DFT results

| Crystal | System | Functional | Remark | Binding energy offset of the zinc 2p3/2 photoemission peak from the substrate's own peak [eV] |
|---|---|---|---|---|
| fluorinated wurtzite ZnO(0001), with 5.6 bridging F per nm² | surface Zn atom (bonded to 3 O and F; 1.3 Å below the surface's top heavy atom; one of 6 alike) | PBEsol ΔSCF on r2SCAN+rVV10 geometries | its lab check passed, but had no case like this; the slab has an unscreened polarization field; the slab's own field lowers the top's lines by roughly 0.2 eV against the substrate's | 0.27 |
| pristine surface of amorphous InGaZnO4 | surface Zn atom (bonded to 3 O; 1.4 Å below the adsorbate-free surface's top heavy atom) beside reacted H2O (split into OH (on Ga and In) and H (on O)), adsorbate coverage of 0.86 per nm² | HSE06 ΔSCF on r2SCAN+rVV10 geometries | its lab check passed, but had no case like this; one small patch, and a learned potential made the glass; other products may be lower | 1.07 |